- CaTiTeO6 (space group P312): r2SCAN+rVV10 shear modulus 56 GPa, Young's modulus 144 GPa